crystal & symmetry & case & theory & mean atomic volume [Å³ per atom] \\
\hline
BaPb2Te3 & P-3m1 & -0.5% biaxial strain in the (0001) plane & DFT (PBEsol) & 36.0 \\
orthorhombic barium gold hafnium telluride BaAu$_{2}$HfTe$_{4}$ & I222 & - & PET-OMAD-S (machine-learned potential) & 32.4 \\